Simulation summary

Sn₂Pb₃SSe₄ (No. 139), neutral Pb(Sn) center, 30-atom cell, from the pure elements | LDA | formation energy -0.26 eV
TaNiGa (I4mm) | PET-OMat-S (machine-learned potential) | lowest optical phonon at the zone centre (negative if imaginary) 131.7 cm⁻¹
ordered CdS₀.₁₂₅Se₀.₈₇₅ (No. 156) | SCAN+rVV10 | calculated widest gap near the Fermi level 0.951 eV | calculated gap between filled and empty levels 0.951 eV
Ca2PbBr6, S substituting for Br (next to 1 Ca and 2 Pb) in a sheet, 1 in 18 | PET-OMat-S (machine-learned potential) | substitution energy 1.94 eV